Simulation summary

Calculations on tetragonal Ga₂Ti₄VTa [I4/mmm, tetragonal] (using the TaVMn₄Ga₂ cell parameters) with MACE-MPA-0 (machine-learned potential) yield a lowest Γ-point phonon frequency excluding acoustic modes (imaginary reported as negative) of 66.09 1/cm.
Calculations on tetragonal Zn₃CdO₄ [P-4m2, tetragonal] with TM yield an atomic volume of 13.0 Å³ per atom.
With r2SCAN, we obtain for Rh3Ga [Fmmm] an atomic volume of 13.7 Å³ per atom.
With r2SCAN, we obtain for monoclinic Pd₂RbCs₃Se₄ [C2, monoclinic] a mean nearest-neighbour (NN) distance of selenium for a coordination number of 2 of 2.513 Å.
With PET-OMat-S+D3(BJ) (machine-learned potential), we obtain for Sb4Se3 [R-3m] (at 3 GPa) (remark: without LO-TO splitting) a top zone-centre optical mode of 195 1/cm.
Calculations on tetragonal Ru₂ZrGe [P4/mmm, tetragonal] with GAM yield an atomic volume of 15.3 Å³ per atom.
Calculations on tetragonal GaZnHf₂ [P4/mmm, tetragonal] with SCAN yield a computed energy gap of 0.00 eV.
Calculations on trigonal CdLiRbS₂ [P3m1, trigonal] with PBEsol yield a Debye temperature from elastic wave velocities of 267.1 K.
Calculations on tetragonal ZnIn₂Hf [I-4m2, tetragonal] with HISS yield a bulk modulus of 91 GPa.
Calculations on trigonal MgKPCl₆ [P312, trigonal] with PBEsol yield an elastic stiffness c33 of 18.06 GPa, an elastic stiffness c44 of 7.32 GPa, an isotropic Poisson ratio (VRH) of 0.306, a longitudinal wave velocity of the polycrystalline aggregate of 3.736 km/s, a transverse elastic wave velocity in the polycrystal of 1.976 km/s and a Debye temperature from elastic wave velocities of 219.6 K.
With HSE06+D3, we obtain for orthorhombic silicon disulfide a computed energy gap of 4.06 eV.
With LDA, we obtain for rhombohedral InCd₂N [R-3m, rhombohedral] a density of states within about 0.2 eV of the Fermi energy of 0.397 states/eV per atom and an average electron speed at the Fermi level of 5.116 10⁵ m/s.